First-principles data

When Ga3InPAs3 [R3m] is calculated with CHGNet 0.3.0 (machine-learned potential), the volume is 24.1 Å3/atom.

When CuGdOSe [P4/nmm] (uniaxial [100] strain of +2.25%, laterally clamped) is calculated with PBEsol, the magnetic moment per atom is 1.75 Bohr magnetons per atom.

We ran r2SCAN on CuPdSrGe2 [I-4m2] (P = 8 GPa) and found that its volume is 17.8 Å3/atom.

When Nb2TiC2 [Immm] is calculated with optB86b-vdW, the D(E) averaged from about 0.2 eV below to about 0.2 eV above E_F is 0.525 states/eV per atom.